DFT results

The (10-10) surface of wurtzite zinc sulfide (space group P6₃mc) (13.3 Å film) was studied in DFT-PBE, where its mean nearest-neighbour distance equals 2.310 Å, its vertical distance between the film's topmost and bottommost nuclei equals 11.43 Å and its closest atom–atom distance equals 2.224 Å.
CHf₂N₃Ti₂ (space group R-3m) was studied in optB88-vdW (remark: doubtful: it includes the strain energy of another functional's geometry), where its enthalpy of formation equals -1.81 eV atom⁻¹.